* gas-phase ion-pair formation e⁻ + GaMe2(tBu) → GaMe(tBu)⁺ + CH3⁻ + e⁻: CCSD(T)//ωB97X-D3(BJ) (remark: not checked against measurements) thermochemical threshold energy at 0 K 8.94 eV
* gas-phase dissociative electron attachment e⁻ + InMe2(iPr-amd) → InMe2⁻ + iPr-amd, iPr-amd: N,N'-diisopropylacetamidinato: PBE0-D3(BJ)//ωB97X-D3(BJ) (remark: not checked against measurements) thermochemical threshold energy at 0 K 2.45 eV
* the gas-phase dissociative ionization e⁻ + Cr(C2H4)(CO)4 → Cr(C2H4)(CO)3⁺ + CO + 2 e⁻: r2SCAN-D4//ωB97X-D3(BJ) (remark: not checked against measurements; a ground state's spin is unsure) thermochemical threshold energy at 0 K 9.10 eV
* the gas-phase ion-pair formation e⁻ + BMe2(dmp) → BMe2⁻ + dmp⁺ (rearranged) + e⁻, dmp: 3-dimethylaminopropyl: CCSD(T)//ωB97X-D3(BJ) (remark: not checked against measurements) thermochemical threshold energy at 0 K 9.78 eV
* the gas-phase dissociative ionization e⁻ + Zr(NMe2)3(O2CH) → Zr(NMe2)3⁺ + O2CH + 2 e⁻: r2SCAN-D4//ωB97X-D3(BJ) (remark: not checked against measurements) thermochemical threshold energy at 0 K 10.49 eV
* gas-phase dissociative electron attachment e⁻ + GeMe3(NiPr2) → GeMe2(NiPr2) + CH3⁻: ωB97M-V//ωB97X-D3(BJ) (remark: not checked against measurements) thermochemical threshold energy at 0 K 3.23 eV
* gas-phase ion-pair formation e⁻ + SnMe2(OMe)2 → SnMe2(OMe)⁺ + OCH3⁻ + e⁻: CCSD(T)//ωB97X-D3(BJ) (remark: not checked against measurements) thermochemical threshold energy at 0 K 8.58 eV
* electron-impact appearance of Co(CO)(NO)⁺ from gaseous Co(CO)(NO)(py), with neutral py and 2 e⁻ as co-products, py: pyridine: ωB97M-V//ωB97X-D3(BJ) (remark: not checked against measurements; spin-contaminated) thermochemical threshold energy at 0 K 8.46 eV
* the gas-phase dissociative ionization e⁻ + Si(NH2)(NMe2)2 → Si(NH2)(NMe2) + NMe2⁺ (rearranged) + 2 e⁻: r2SCAN-D4//ωB97X-D3(BJ) (remark: not checked against measurements) thermochemical threshold energy at 0 K 7.87 eV
* gas-phase electron-impact dissociative ionization Cr(CO)4(PF3) + e⁻ → CO⁺ + Cr(CO)3(PF3) + 2e⁻: B2GP-PLYP-D3(BJ)//ωB97X-D3(BJ) (remark: not checked against measurements) thermochemical threshold energy at 0 K 15.96 eV
* the gas-phase dissociative electron attachment e⁻ + MgCp2(NH3) → MgCp2⁻ + NH3: PBE0-D3(BJ)//ωB97X-D3(BJ) (remark: not checked against measurements) thermochemical threshold energy at 0 K 0.61 eV
* the gas-phase dissociative electron attachment e⁻ + Cr(CO)5(CNMe) → Cr(CO)5 + CNMe⁻ (as loosely held pieces), CNMe: methyl isocyanide: ωB97M-V//ωB97X-D3(BJ) (remark: not checked against measurements) thermochemical threshold energy at 0 K 2.03 eV
* gas-phase dissociative electron attachment e⁻ + TiH(iPr)3 → Ti(iPr)3⁻ (rearranged) + H: ωB97M-V//ωB97X-D3(BJ) (remark: not checked against measurements) thermochemical threshold energy at 0 K 2.32 eV
* gas-phase ion-pair formation e⁻ + TiCp(OH)2 → TiCp(OH)⁺ + OH⁻ + e⁻: CCSD(T)//ωB97X-D3(BJ) (remark: not checked against measurements) thermochemical threshold energy at 0 K 9.33 eV
* gas-phase electron-impact dissociative ionization Cr(CO)5(PH3) + e⁻ → CO⁺ + Cr(CO)4(PH3) + 2e⁻: B2GP-PLYP-D3(BJ)//ωB97X-D3(BJ) (remark: not checked against measurements) thermochemical threshold energy at 0 K 16.09 eV
* gas-phase dissociative electron attachment e⁻ + B(CH2Ph)Cl2 → BCl2 + CH2Ph⁻: CCSD(T)//ωB97X-D3(BJ) (remark: not checked against measurements) thermochemical threshold energy at 0 K 3.07 eV
* the gas-phase dissociative ionization e⁻ + VEt4 → VEt3⁺ (rearranged) + C2H5 + 2 e⁻: PBE0-D3(BJ)//ωB97X-D3(BJ) (remark: not checked against measurements) thermochemical threshold energy at 0 K 8.14 eV
* gas-phase dissociative ionization e⁻ + Mo(CO)5(SMe2) → Mo(CO)4(SMe2) + CO⁺ + 2 e⁻: B2GP-PLYP-D3(BJ)//ωB97X-D3(BJ) (remark: not checked against measurements) thermochemical threshold energy at 0 K 15.66 eV
* gas-phase dissociative ionization e⁻ + MgCl(NEtMe) → MgCl⁺ + NEtMe + 2 e⁻: B2GP-PLYP-D3(BJ)//ωB97X-D3(BJ) (remark: not checked against measurements) thermochemical threshold energy at 0 K 10.66 eV
* gas-phase dissociative ionization e⁻ + Sn(iPr)(NMe2) → Sn(iPr) + NMe2⁺ (rearranged) + 2 e⁻: B2GP-PLYP-D3(BJ)//ωB97X-D3(BJ) (remark: not checked against measurements) thermochemical threshold energy at 0 K 8.52 eV
* gas-phase ion-pair formation e⁻ + Ru(NMe2) → Ru⁻ + NMe2⁺ (rearranged) + e⁻: B2GP-PLYP-D3(BJ)//ωB97X-D3(BJ) (remark: not checked against measurements; an atom's spin-orbit lowering may be too small) thermochemical threshold energy at 0 K 7.17 eV
* gas-phase ion-pair formation e⁻ + Ta(NtBu)(NMe2)2 → Ta(NtBu)(NMe2)⁻ + NMe2⁺ (rearranged) + e⁻: ωB97M-V//ωB97X-D3(BJ) (remark: not checked against measurements) thermochemical threshold energy at 0 K 9.02 eV
* the gas-phase dissociative ionization e⁻ + Si(OMe)3(dmp) → Si(OMe)2(dmp) + OCH3⁺ (rearranged) + 2 e⁻, dmp: 3-dimethylaminopropyl: ωB97M-V//ωB97X-D3(BJ) (remark: not checked against measurements) thermochemical threshold energy at 0 K 12.32 eV
* Mn(OH)(CH3COCHCOCH3) + e⁻ → Mn(OH) + [CH3COCHCOCH3]⁺ (rearranged) + 2 e⁻, gas phase, acac: acetylacetonato: ωB97M-V//ωB97X-D3(BJ) (remark: not checked against measurements) thermochemical threshold energy at 0 K 12.78 eV